Computed values

When SrAg2In5 in Immm is calculated with DFT-r2SCAN, the Ag 4d electron count per atom (filled states) is 9.8, the centre of gravity of the occupied Ag 4d states with respect to the Fermi energy is -5.50 eV, the In 5s electron count per atom (filled states) is 1.2, the centre of gravity of the occupied In 5s states with respect to the Fermi energy is -5.46 eV, the In 5p electron count per atom (filled states) is 2.2 and the centre of gravity of the occupied In 5p states with respect to the Fermi energy is -3.19 eV.

When K3AgU3S8 in R-3m is calculated with DFT-HSE06, the theoretical smallest valence-to-conduction band separation at the same k-point is 2.18 eV.

When NaScIn2Br6 in R3 is calculated with r2SCAN+rVV10, the mean Na Bader volume is 9.1 Å^3, the mean Sc Bader volume is 10.3 Å^3, the mean In Bader volume is 32.6 Å^3 and the mean Br Bader volume is 37.5 Å^3.

We ran DFT-r2SCAN on Nb3NiAl2N in Fd-3m and found that its absolute value of the nuclear quadrupole coupling constant of nickel is 3.14 MHz, its frequency of the uppermost Ni NQR line is 1.57 MHz, its electric field gradient Vzz at Al is 0.33 ×10²¹ V/m², its ηQ(Al) is 0.00, its absolute value of the nuclear quadrupole coupling constant of aluminum is 1.18 MHz and its frequency of the uppermost Al NQR line is 0.353 MHz.

We ran DFT-HSE06 on SrYAgF6 in P-31c and found that its theoretical E_gap is 5.19 eV.

When LiMg4PdAu2 in R-3m is calculated with DFT-r2SCAN, the worst-axis ρ0λ is 17.3 ×10⁻¹⁶ Ω m².

We ran DFT-r2SCAN on Ca2CoRu3B4 in P-4m2 and found that its N_3d(EF) of Ca in states/(eV·Ca atom) is 0.18, its N_3d(EF) of Co in states/(eV·Co atom) is 0.51, its N_4d(EF) of Ru in states/(eV·Ru atom) is 0.60 and its N_2p(EF) of B in states/(eV·B atom) is 0.12.

We ran DFT-r2SCAN on Sr3La2UN6 in C2/m and found that its volume per atom is 17.7 Å³ per atom.

When LaAg4Ga in F-43m is calculated with DFT-r2SCAN, the volume per atom is 20.5 Å³ per atom.

We ran DFT-r2SCAN on Mg5In in Cm and found that its ε1 at 633 nm is -34 and its imaginary permittivity ε″ at 633 nm is 13.

When Li4Sr2PbSn in Pmm2 is calculated with DFT-r2SCAN, the Sn 5p electron count per atom (filled states) is 4.4 and the centre of gravity of the occupied Sn 5p states with respect to the Fermi energy is -1.47 eV.

We ran r2SCAN shifted to the HSE06 gap on CaHf(AsO4)2 in C2/m and found that its refractive index at 589 nm for light polarized along b is 1.75, its refractive index n along [100] at λ = 589 nm is 1.77 and its index of refraction for c-polarized light (589 nm) is 1.79.